C3NTi4 (Pm-3m), +3% [001] uniaxial strain; GFN1-xTB (tight binding); lowest optical phonon at the zone centre (negative if imaginary): 199.5 cm⁻¹
O4SiSn (I41md), in the GeSiO4 lattice; DFT (PBEsol); lowest optical phonon at the zone centre (negative if imaginary): -109.8 cm⁻¹; mean electronic relative permittivity: 3.640; long-wavelength refractive index (mean over directions): 1.908; birefringence (extraordinary less ordinary index): 0.063
B3 zinc oxide, under biaxial strain of -1.5% in the (111) plane; DFT (r2SCAN) (remark: doubtful); lowest optical phonon at the zone centre (negative if imaginary): 406.5 cm⁻¹
CSi3 (R3m); GFN1-xTB (tight binding) (remark: doubtful: it relaxed to a cell whose proportions differ from the given one's by over 8%); lowest optical phonon at the zone centre (negative if imaginary): 133.5 cm⁻¹
HfZrO4 (HZO) (I-4m2); DFT (PBEsol); lowest optical phonon at the zone centre (negative if imaginary): 127.1 cm⁻¹; mean electronic relative permittivity: 4.308; long-wavelength refractive index (mean over directions): 2.076; birefringence (extraordinary less ordinary index): -0.036
high quartz (silica); DFT (PBE); lowest optical phonon at the zone centre (negative if imaginary): -57.26 cm⁻¹
TiSiO4 (titanium orthosilicate) (F-43m), under 3 GPa pressure; DFT (PBEsol); lowest optical phonon at the zone centre (negative if imaginary): -95.51 cm⁻¹; mean electronic relative permittivity: 2.582; long-wavelength refractive index (mean over directions): 1.607; birefringence (extraordinary less ordinary index): 0.000
CuO4Zn3 (P3m1); MACE-MPA-0 (machine-learned potential); lowest optical phonon at the zone centre (negative if imaginary): 53.33 cm⁻¹
FeNi3S8 (R-3); MACE-MPA-0 (machine-learned potential); lowest optical phonon at the zone centre (negative if imaginary): 129.0 cm⁻¹
Pt3Hg (Pm-3m), +1.6% biaxial strain in the (111) plane; DFT (r2SCAN); lowest optical phonon at the zone centre (negative if imaginary): 87.20 cm⁻¹
SnZrO3 (R3m), -0.5% biaxial strain in the (0001) plane; DFT (PBEsol); lowest optical phonon at the zone centre (negative if imaginary): 137.5 cm⁻¹; mean electronic relative permittivity: 5.972; long-wavelength refractive index (mean over directions): 2.444; birefringence (extraordinary less ordinary index): -0.103
C2SiZr (R3m), +1.6% [0001] uniaxial strain; DFT (PBEsol); lowest optical phonon at the zone centre (negative if imaginary): 128.5 cm⁻¹
Al2NP (P-4m2); DFT-LDA; lowest optical phonon at the zone centre (negative if imaginary): 115.7 cm⁻¹
PbSrZr2O6 (Cmmm); DFT (PBEsol); lowest optical phonon at the zone centre (negative if imaginary): -86.20 cm⁻¹
Sc2O2S (I4/mmm); RPBE; lowest optical phonon at the zone centre (negative if imaginary): -102.5 cm⁻¹
GeSi (Pmma), under biaxial strain of -3% in the (010) plane; rSCAN; lowest optical phonon at the zone centre (negative if imaginary): 101.1 cm⁻¹
As2GaIn4Sb3 (Imm2); PET-MAD-S 1.6 (machine-learned potential); lowest optical phonon at the zone centre (negative if imaginary): 40.62 cm⁻¹
O6SnTi2 (C222), in the SnGe2O6 lattice; DFT (PBEsol); lowest optical phonon at the zone centre (negative if imaginary): -152.8 cm⁻¹
CsKFCl (P4/mmm); PET-MAD-S 1.6 (machine-learned potential); lowest optical phonon at the zone centre (negative if imaginary): -111.1 cm⁻¹
Mo5W3 (Cmm2); PET-OMat-S (machine-learned potential); lowest optical phonon at the zone centre (negative if imaginary): 48.41 cm⁻¹
TiTa (Cmmm), +3% biaxial strain in the (001) plane; EAM (force field); lowest optical phonon at the zone centre (negative if imaginary): 74.49 cm⁻¹
NbMo (Cmmm), +3% biaxial strain in the (100) plane; DFT (PBEsol); lowest optical phonon at the zone centre (negative if imaginary): 183.1 cm⁻¹
InMnPt (P63/mmc); PET-OMat-S (machine-learned potential); lowest optical phonon at the zone centre (negative if imaginary): 34.67 cm⁻¹
AuCuSn2 (R-3); PW91; lowest optical phonon at the zone centre (negative if imaginary): 45.21 cm⁻¹